Calculated properties

| Crystal | Symmetry | System | Theory | Density of electronic states g(E) within roughly 0.2 eV on either side of the Fermi level [states/eV per atom] | Total energy per atom referenced to zero strain [meV atom⁻¹] | Mean in-plane stress (negative in compression) [GPa] |
|---|---|---|---|---|---|---|
| CaZr2Ir2 | I4/mmm | +3% biaxial strain in the (001) plane, other dimensions held | mBEEF | 0.757 | 32.35 | 7.309 |